Computed values

PBE+D3(BJ) run on CdCl2 (cadmium chloride) [R-3m], atomically thin sheet, layer number N = 1 finished: ionization potential = 7.98 eV
rVV10 run on Bi3SbTe6 [Cm], atomically thin sheet, 3 layers thick (remark: doubtful) finished: ionization potential = 5.19 eV